Calculated properties

* diamond cubic Si (space group Fd-3m), In on Si's site next to a vacancy of Si, charge -2, spin 1/2, about C2h symmetry, nucleus: Si with 4 Si at 2.35 to 2.36 Å, 3.92 Å from the atom with the most spin, mean of 4 alike: PBEsol on HSE06 geometries (remark: rough, as it's sensitive to the k-mesh; the isotropic part lacks core polarization) Fermi-contact hyperfine coupling a for silicon-29 -2.23 MHz, anisotropic ²⁹Si hyperfine constant b (A∥ = a + 2b) -1.77 MHz